Calculated properties

Within PBEsol on r²SCAN+rVV10 geometries, a Pca2_1 HfO$_2$ (001) slab in vacuum (6 cation layers) (polar direction [001], HF taken up on top and bottom (2 each per 26 Å² cell), faces identified by the polarization of the freshly cut slab) (remark: not checked against measurements) is found to have an energy of the parent bulk crystal relative to the bulk monoclinic (P21/c) phase of 60.0 meV per cation.